Calculated properties

When Ta-for-Al substitution at the (101̄0) 180° domain wall of wurtzite-structure AlN (inversion boundary IDB* with zigzag structure, defect with q = +2, periodic wall area 185 Å² per defect, wall moved without bending) is calculated with HSE06 on r2SCAN+rVV10 geometries (remark: not checked against measurements), the energy barrier for moving the defect-free domain wall over the same wall area is 5.947 eV.
When a proton bound to O at the 180° domain wall on (10-10) in wurtzite ZnO (the zigzag inversion boundary IDB*, charge +1, one defect per 101 Å² of wall, wall moving held flat) is calculated with LDA on r2SCAN+rVV10 geometries (remark: not checked against measurements), the energy barrier for moving the defect-free domain wall over the same wall area is 1.590 eV.
When N_O at the 180° domain wall on (010) in polar orthorhombic Hf₀.₅Zr₀.₅O₂ (space group Pca2_1) (with the tetragonal pattern reversed and the polar layers in register, which is locally Pbca, cations ordered in planes that alternate along c, at +1% biaxial strain across the polar axis, charge -1, defect at (0.25, 0.25, 0.25) of the non-polar parent's cell, 4-fold O site, one defect per 53 Å² of wall, wall moving with oxygen crossing the cation plane) is calculated with HSE06 on r2SCAN+rVV10 geometries (remark: not checked against measurements), the energy barrier for moving the defect-free domain wall over the same wall area is 0.897 eV.
When a proton bound to O at the 180° domain wall on (100) in polar orthorhombic (Pca21) Hf0.5Zr0.5O2 (with the tetragonal pattern reversed and the polar layers in register, cations ordered in planes that alternate along c, charge +1, defect at (0.25, 0.25, 0.25) of the non-polar parent's cell, 4-fold O site, one defect per 51 Å² of wall, wall moving with oxygen crossing the cation plane) is calculated with HSE06 on r2SCAN+rVV10 geometries (remark: not checked against measurements), the energy barrier for moving the defect-free domain wall over the same wall area is 0.106 eV.
When Mg-for-Al substitution at the (213̄0) 180° domain wall of wurtzite-structure AlN (IDB* kinked at intervals of 2½ cells, wall step carried by those kinks, -2% equibiaxial strain normal to P, charge -1, areal defect density on the wall of 1 per 81 Å²) is calculated with r2SCAN+rVV10 (remark: not checked against measurements), the energy barrier for moving the defect-free domain wall over the same wall area is 1.251 eV.
When a vacancy of O at the 180° domain wall on (11-20) in R3c LiNbO3 (Y-type wall, q = +2, defect at (0.625, 0.875, 0.25) in the rhombohedral cell of the paraelectric parent, 82 Å² of wall per defect) is calculated with HSE06 on r2SCAN+rVV10 geometries (remark: not checked against measurements), the energy barrier for moving the defect-free domain wall over the same wall area is 0.219 eV.
We ran r2SCAN on r2SCAN+rVV10 geometries on V_Al–O_N at the 180° (101̄0) DW in w-AlN (zigzag IDB*, defect charge -2 e, positions (0.333, 0.667, 0) and (-0.333, 0.333, 0) in fractions of the non-polar parent unit cell, 1 defect/93 Å² of domain wall, wall constrained to stay flat while moving) (remark: not checked against measurements) and found that its energy barrier for moving the defect-free domain wall over the same wall area is 3.110 eV.
We ran r2SCAN on r2SCAN+rVV10 geometries on Ca-for-Ga substitution at the (101̄0) 180° domain wall of wurtzite-structure GaN (inversion boundary IDB* with zigzag structure, defect with q = -1, periodic wall area 99 Å² per defect, wall moved without bending) (remark: not checked against measurements) and found that its energy barrier for moving the defect-free domain wall over the same wall area is 3.418 eV.
We ran r2SCAN on r2SCAN+rVV10 geometries on Fe in place of Ti paired with a vacancy of O at the head-to-tail 90° domain wall on (101) in tetragonal PbTiO3 (charge +1, defect at (0.5, 0.5, 0.5) and (0.5, 0, 0.5) of the non-polar parent's cell, one defect per 89 Å² of wall) (remark: not checked against measurements; a lower bound) and found that its energy barrier for moving the defect-free domain wall over the same wall area is 0.047 eV.
When Sr_Hf at the 180° domain wall on (100) in polar orthorhombic Hf₀.₅Zr₀.₅O₂ (space group Pca2_1) (with the tetragonal pattern reversed and the polar layers in register, cations ordered in planes that alternate along c, charge -2, defect at (0, 0, 0) of the non-polar parent's cell, one defect per 51 Å² of wall, wall moving with oxygen crossing the cation plane) is calculated with r2SCAN+rVV10 (remark: not checked against measurements), the energy barrier for moving the defect-free domain wall over the same wall area is 0.112 eV.
We ran PBEsol on r2SCAN+rVV10 geometries on (Al_Zr, V_O) defect pair at the 180° domain wall parallel to (010) in the polar orthorhombic Pca2₁ phase of ZrO₂ (for a complex in the +1 charge state at (0, 0, 0) and (-0.25, -0.25, 0.25) of the nonpolar parent cell, one per 54 Å² of wall, 3-fold oxygen site, tetragonal distortion inverted, polar layers in registry, Pbca-like wall advancing as O moves through the cation plane) (remark: not checked against measurements) and found that its energy barrier for moving the defect-free domain wall over the same wall area is 0.650 eV.
We ran LDA on r2SCAN+rVV10 geometries on (La_Hf, V_O) defect pair at the 180° domain wall parallel to (100) in the polar orthorhombic Pca2₁ phase of Hf₀.₅Zr₀.₅O₂ (with the tetragonal pattern reversed and the polar layers in register, cations ordered in planes that alternate along c, charge +1, defect at (0, 0, 0) and (-0.25, -0.25, 0.25) of the non-polar parent's cell, 3-fold O site, one defect per 51 Å² of wall, wall moving with oxygen crossing the cation plane) (remark: not checked against measurements) and found that its energy barrier for moving the defect-free domain wall over the same wall area is 0.138 eV.